Within r2SCAN on HSE06 geometries, a Te_O center in monoclinic ZrO2 (charge -1, spin 1/2, on the O site with 3 Zr at a mean 2.09 Å, about C1 symmetry, nucleus: O with 4 Zr at 2.14 to 2.28 Å, 2.25 Å from the atom with the most spin) (remark: in a test radical the isotropic part was over 25% off the all-electron value) is found to have a ¹⁷O isotropic hyperfine coupling constant of -0.06 MHz and an anisotropic ¹⁷O hyperfine coupling constant b (A∥ = a + 2b) of -2.10 MHz.
Within HSE06, the In_Hf–Li_i complex in monoclinic HfO2 (P2_1/c) (charge +1, spin 1/2, about C1 symmetry, nucleus: O with 2 Hf at 2.06 to 2.13 Å, 1 Li at 2.13 Å and 1 In at 2.15 Å, 4.95 Å from the atom with the most spin) is found to have a ¹⁷O isotropic hyperfine coupling constant of -4.46 MHz, an anisotropic ¹⁷O hyperfine coupling constant b (A∥ = a + 2b) of -4.21 MHz, an integrated spin magnetization in the atom's Voronoi volume of 0.023 electrons, an atomic s spin population ρs (PAW sphere) of 0.001 electrons and a local p-channel spin population (PAW-sphere projection) of 0.021 electrons.